Simulation summary

Crystal; Symmetry; System; observed; Theory; Remark; Result
monoclinic Mn3FeB4; Pm; Pt_Fe center, substitution level 1/4; -; DFT-LDA; -; "electronic DOS in a window of about ±0.4 eV centered on the Fermi energy 0.621 states/eV per atom; degree of spin polarisation around EF -7.05 %; total magnetic moment per cell 24.76 μ_B; maximum atom-resolved spin moment 1.738 μ_B"
tetragonal Hf9TiIn2; P4/mmm; Zr_Hf center (site 2 of 4), substitution level 1/18; -; r2SCAN meta-GGA; -; electronic DOS in a window of about ±0.4 eV centered on the Fermi energy 0.995 states/eV per atom
tetragonal YZnIn6; P4/mmm; Pb_In center (site 1 of 2), substitution level 1/24; -; OFR2; -; electronic DOS in a window of about ±0.4 eV centered on the Fermi energy 0.489 states/eV per atom
NiAs-type PtSn; P63/mmc; -; -; OFR2; -; electronic DOS in a window of about ±0.4 eV centered on the Fermi energy 0.363 states/eV per atom
trigonal Hf2TaS5Te; P3m1; Se_S center (site 4 of 5), substitution level 1/20; -; r2SCAN meta-GGA; -; electronic DOS in a window of about ±0.4 eV centered on the Fermi energy 0.322 states/eV per atom
Hf2ZrTi3N6; P3m1; Ta substituting for Hf (site 2 of 2), 1 in 8; -; r2SCAN meta-GGA; doubtful: the average over energy may be far from the value at the Fermi level itself, and can even change the other way; electronic DOS in a window of about ±0.4 eV centered on the Fermi energy 0.317 states/eV per atom
orthorhombic SrCa2ZnN; Pmmm; Ba_Sr center, substitution level 1/6; -; DFT (PBEsol); -; electronic DOS in a window of about ±0.4 eV centered on the Fermi energy 0.714 states/eV per atom
Sn3Ge4Si5; Cm; neutral Sn vacancy (next to 2 Ge and 2 Si), 24-atom cell; -; DFT-LDA; -; electronic DOS in a window of about ±0.4 eV centered on the Fermi energy 0.197 states/eV per atom
hexagonal NbAu2; P6/mmm; Sb_Nb center, 16.7% Sb substitution; -; DFT (PBEsol); -; electronic DOS in a window of about ±0.4 eV centered on the Fermi energy 0.457 states/eV per atom
TaMo3Se6Te2; P3m1; Bi substituting for Se (site 1 of 6), 1 in 18; -; DFT (PBEsol); -; "electronic DOS in a window of about ±0.4 eV centered on the Fermi energy 0.412 states/eV per atom; total magnetic moment per cell 0.000 μ_B; maximum atom-resolved spin moment 0.000 μ_B"
corundum-type V2O3; R-3c; -; ordered moment 1.2 μB (for V); TM; -; "electronic DOS in a window of about ±0.4 eV centered on the Fermi energy 0.582 states/eV per atom; degree of spin polarisation around EF 76.64 %; maximum atom-resolved spin moment 1.859 μ_B"
rhombohedral Pd5Sn; R32; -; -; r2SCAN meta-GGA; -; electronic DOS in a window of about ±0.4 eV centered on the Fermi energy 0.676 states/eV per atom
trigonal Ba3Ta2TiO9; P-3m1; Cl_O center (next to 2 Ta), substitution level 1/27; -; DFT (PBEsol); -; electronic DOS in a window of about ±0.4 eV centered on the Fermi energy 0.254 states/eV per atom
rhombohedral Y2Ir3Ga; R-3m; neutral Ir_Y center, simulation box of 48 atoms; -; HSE06 hybrid DFT; -; electronic DOS in a window of about ±0.4 eV centered on the Fermi energy 0.482 states/eV per atom
tetragonal YSc3Cu4; P4/mmm; neutral V_Sc center (site 3 of 3), simulation box of 32 atoms; -; r²SCAN+SOC; -; electronic DOS in a window of about ±0.4 eV centered on the Fermi energy 0.753 states/eV per atom
rhombohedral Co3Sn2Se2; R-3m; I_Se center, substitution level 1/8; -; DFT (PBEsol); -; "electronic DOS in a window of about ±0.4 eV centered on the Fermi energy 0.690 states/eV per atom; degree of spin polarisation around EF 4.43 %"